formula; symmetry; system; functional; remark; ⁷⁵As isotropic hfcc [MHz]; ⁷⁵As dipolar hyperfine coupling A_dip (A∥ = A_iso + 2A_dip) [MHz]
zinc-blende GaAs; F-43m; As on Ga's site next to Ga on As's site, charge -1, spin 1/2, about C3v symmetry, nucleus: As with 3 Ga at 2.46 Å and 1 As at 2.52 Å, with the most spin, mean of 3 alike; r2SCAN on HSE06 geometries; "this charge is never the stable one; the isotropic part lacks core polarization; in a test radical the isotropic part was over 25% off the all-electron value"; 262; 44.9